DFT results

The reaction As-As + H2O → As-OH + H-As of one molecule with one As-As bond in As2Se3 in the amorphous state (at one 2.52 Å bond picked for a low transition state, with the attacked As bonded to 2 Se and 1 As, and the leaving As to 2 Se and 1 As at angles of 86° and 96° to the bond) was studied in r2SCAN+rVV10 (remark: barely checked against measurements; a learned potential made the glass; other bonds change too; probably about 0.2 eV too low, to judge by coupled cluster on molecules; the highest of 2 saddles; includes a lasting rearrangement of the glass), where its transition-state energy relative to the gas-phase molecule and pristine glass equals 1.20 eV.
The reaction O-H* + Hf(MeCp)2Me(OMe) → O-Hf(MeCp)2Me* + MeOH (Hf(MeCp)2Me(OMe) = methoxo(methyl)bis(methylcyclopentadienyl)hafnium) at a full inhibitor layer of acetylacetone (enol) (bound by Hacac + OH* → C5H7O2* + H2O; 3.3 per nm²) on a-HfO2 (6.7 OH/nm²) (1.19 nm² supercell, gas pressure 10 Pa) was studied in transition-state theory on r2SCAN+rVV10 (remark: not checked against measurements; a higher saddle may lie on the way; a lower path may exist; a spectator ligand has slipped on or left its metal; a surface atom is drawn up, over an unknown barrier; an unconfirmed saddle; one patch of a glass that a learned potential made; with estimated vibrations), where its base-10 logarithm of the Arrhenius A factor for reaction from the adsorbed precursor state in s⁻¹ at 250 °C equals 10.8 and its log10 k_fwd (k_fwd in s⁻¹, adsorbed reactant) at 250 °C equals -21.0.
Within r2SCAN ΔSCF, an O atom (neighbours Zn at 1.91 Å (which has 4 O), Zn at 1.92 Å (4 O), In at 2.19 Å (4 O), Zn at 2.25 Å (4 O); 2.25 Å from the defect) at an O vacancy holding one H (charge +1; as H on metal; the missing O was bonded to 1 In, 1 Ga and 1 Zn; nearest metals Ga at 1.8 Å, In at 2.1 Å, Zn at 2.5 Å, Ga at 2.8 Å and Zn at 3.4 Å) in amorphous mixed oxide of indium, gallium and zinc in the atomic proportions 1:2:1 (remark: not checked against measurements; a learned potential made the glass; without the cell's charged background, about 0.2 eV higher per unit of positive charge) is found to have a ΔBE(O 1s) relative to the O mean in the defect-free film of -0.11 eV.
Within RPBE//rev-vdW-DF2, the reaction Al(C2H5)(EtCp)* → Al(EtCp)* + C2H5* on Al/Ir-terminated IrAl(110) (remark: a much lower path may exist; no saddle was found on the path) is found to have a maximum energy along the proposed reaction path, relative to the adsorbed reactant of 0.83 eV.
The reaction AlMe3 → AlMe2* + Me* (dissociative adsorption) on bare α-Al2O3(0001) (A_cell = 1.37 nm²) was studied in r2SCAN+rVV10, where its top of the slab's occupied states referenced to vacuum before the step equals -6.70 eV and its E_LUMO of the slab vs. vacuum (before the step) equals -1.34 eV.
the gas-phase dissociative ionization e⁻ + CF2=CFCH=CH2 → C2F3⁺ + C2H3 + 2 e⁻ (parent molecule: 1,1,2-trifluoro-1,3-butadiene) was studied in r2SCAN-D4//ωB97X-D3(BJ) (remark: a ground state's spin is unsure), where its thermochemical threshold E_th(0 K) equals 14.77 eV.
Ni segregated at the fcc Rh Σ5 (210)[001] symmetric tilt GB (sitting substitutionally on Rh positions, solute excess counted as 1.24 solute atoms per nm²) was studied in r2SCAN + Landauer transport (remark: this method missed its lab check on pure metals' clean boundaries; what a magnetic solute adds depends strongly on the functional; the functionals differ on the solute's moment; may not be converged), where its impurity-induced excess boundary resistance (resistance × area) equals 0.039 fΩ m², its resistance–area product (RA) equals 0.347 fΩ m², its average probability of electron reflection equals 45.0 % and its Landauer–Büttiker conductance per unit area equals 1.296 ×10¹⁵ S/m².
Within RPBE, Ca2Pd3Ge (R-3m) (remark: not checked against measurements) is found to have a total EPC strength λ of 0.201, an electron–phonon transport coupling parameter λ_tr for current along a of 0.194, a λ_tr along the c axis of 0.218 and an Allen-Dynes logarithmic average phonon frequency of 12.5 meV.